According to HSE06, PtTi₂Ge₂ (P4/mbm) has a C33 of 207.7 GPa, a C44 of 100.5 GPa, a highest phonon frequency at q = 0 for the cell used in the calculation of 321.9 1/cm, a Poisson's ratio νH in the Hill approximation of 0.294, a longitudinal sound velocity vl (polycrystalline) of 5.452 km/s and a S-wave velocity of the polycrystalline material of 2.946 km/s.
At the LDA level, Ge substituting for Si in V₂LaSi₂C (P4/mmm) (1 in 8) shows a D(E) averaged from about 0.4 eV below to about 0.4 eV above EF of 0.657 states/eV per atom.
At the HSE06 level, a (100) film of YPdAs (about 14 Å thick (on the ordered crystal's own axes)) shows a computed band gap Eg of 0.00 eV.
At the PBEsol+DMFT level, ZnNi₂Co (112̄0) (R3̄m) (5.0 Å film) shows a computed band gap Eg of 0.00 eV.